DFT results

MnZrO₃ (space group R3̄, No. 148); PBEsol; computed Eg^dir: 1.965 eV
perovskite KTaO₃, -1.5% uniaxial strain along [110]; PBEsol; frequency of the lowest Γ-point optical mode (negative values denote imaginary frequencies): 43.62 cm-1; relative permittivity εr (electronic contribution, averaged over directions): 5.543; orientationally averaged refractive index in the long-wavelength limit: 2.354; vs observed: unstrained KTaO3 (Pm-3m): electronic permittivity 4.592; unstrained KTaO3 (cubic perovskite, Pm-3m): refractive index 2.24 (single crystal, paraelectric phase)
TaSi₃C₄ (space group P3m1, No. 156); PBEsol; E_f: -0.04 eV atom⁻¹
BiNbO₄ (space group Cmmm, No. 65); vdW-DF-cx; mh* (harmonic average over directions): 0.377 m0
AuInSe₂ (space group P3m1, No. 156); SevenNet-l3i5 (machine-learned potential); G_Hill: 6.44 GPa; Hill-averaged Young's modulus: 18.20 GPa; C11: 71.60 GPa; C12: 50.93 GPa; C13: 27.10 GPa; C33: 28.17 GPa
NiSi2 (space group Fm-3m); PET-MAD-S 1.6 (machine-learned potential) (remark: without LO-TO splitting); highest optical phonon frequency at Γ: 329 cm-1
BiSbS₃, nanosheet, -0.75% uniaxial strain in its plane, at right angles to a shortest lattice vector; PBE; strain-induced change in total energy: 0.346 meV per atom; σ2D (uniaxial, tensile positive): -0.527 N/m
In4AlAs5 (space group I-4); LDA (remark: doubtful: it includes the strain energy of another functional's geometry); E_f: -0.23 eV atom⁻¹
ordered Zr₀.₅Hf₀.₅Si (space group P2₁/m, No. 11); r²SCAN; E_f: -0.92 eV atom⁻¹
Al2PAs (space group R3m), at 4 GPa; PET-OMAD-S (machine-learned potential); atomic volume: 20.6 Å^3/atom
BN (space group P6₃/mmc, No. 194), +1% biaxial strain in the (0001) plane, other dimensions held; rVV10 (remark: doubtful); mh* (harmonic average over directions): 1.176 m0
MnPO₂S₂ (space group Pm, No. 6), at 8 GPa; PBEsol; atomic volume: 11.5 Å^3/atom